Simulation summary

formula & case & functional & remark & E$_{B}$(O 1s) − ⟨E$_{B}$(O 1s, defect-free film)⟩ [eV] \\
\hline
amorphous phase of InGaZnO$_{4}$ (3 K/ps quench) & O atom (of a hydroxyl; neighbours Ga at 1.97 Å (which has 4 O), In at 2.23 Å (5 O), In at 2.58 Å (6 O); H at 0.993 Å; 0.99 Å from the defect) at interstitial H (charge -1; as a hydroxyl; nearest metals Ga at 2.3 Å, Ga at 2.5 Å, In at 2.7 Å, In at 2.9 Å and Ga at 2.9 Å) & r2SCAN ΔSCF & a learned potential made the glass; it may ionize in a larger cell; metals trap two of the electrons, and in HSE06 such forms are almost never as stable as charge +1; includes a lasting rearrangement of the glass; without the cell's charged background, about 0.2 eV higher per unit of positive charge & 1.53 \\